Computed values

At the DFT-LDA level, VSnS2Se2 (space group P3m1) ((0001) plane strained biaxially by -1%) shows a total magnetic moment per atom of 0.2 μ_B/atom.
According to GW (G₀W₀@PBEsol), aluminum phosphide (space group F-43m) (in the AlAs lattice) has a calculated lowest direct band-gap energy E_dir of 2.920 eV. As measured, unstrained AlP (cubic, F-43m) has a smallest direct gap of 3.6 eV (4.2 K, at Γ point).
At the DFT (r2SCAN) level, CoAg (space group R-3m) (remark: doubtful: it includes the strain energy of another functional's geometry) shows a total-energy difference E − E_Cmmm of -32.36 meV atom⁻¹.
According to DFT (PBEsol), GeSc2SeTe3 (space group Imm2) (-0.8% uniaxial strain along [010]) has a strain-induced change in total energy of 0.881 meV atom⁻¹ and a uniaxial normal stress (compression negative) of -1.158 GPa.
At the DFT (PBE) level, InSi2TaO8 (space group I-4m2) shows a calculated Eg of 3.6 eV.
According to LAK, ordered Hg0.5Cd0.5Se0.5Te0.5 (space group R3m) (remark: doubtful: it includes the strain energy of another functional's geometry) has an E_form of -0.4 eV atom⁻¹.
According to DFT (PBEsol), Hf5ZrN6 (space group P-3m1) has a density of states N(E) averaged over approximately EF ± 0.4 eV of 0.311 states/eV per atom.
According to DFT-LDA, bct tin (space group I4/mmm) has a density of states N(E) averaged over approximately EF ± 0.2 eV of 0.515 states/eV per atom, an average vF of 15.63 10⁵ m/s, a GH of 8.07 GPa, a VRH-averaged elastic modulus E of 23.09 GPa, an elastic stiffness coefficient c11 of 69.24 GPa and an elastic stiffness coefficient c12 of 57.34 GPa. Experimentally, Sn (tetragonal (white tin), I41/amd) has a Young's modulus of 53 GPa. Experimentally, Sn (tetragonal, I41/amd) has a shear modulus of 20.4 GPa (polycrystal).
At the PET-MAD-S 1.6 (machine-learned potential) level, Ga3NP2 (space group P3m1) shows a minimum optical phonon frequency ω_min at the Γ point (imaginary modes negative) of 77.10 cm⁻¹.
At the MEAM (force field) level, NiPt (space group P2) shows a cell volume per atom of 13 A^3/atom.
At the PET-OMat-S (machine-learned potential) level, Ti2HfCN2 (space group P3m1) shows a cell volume per atom of 11 A^3/atom.
At the HSE06@PBE level, Sr6CN2Te (space group P4/mmm) (at p = 2 GPa) shows a calculated lowest direct band-gap energy E_dir of 0.765 eV.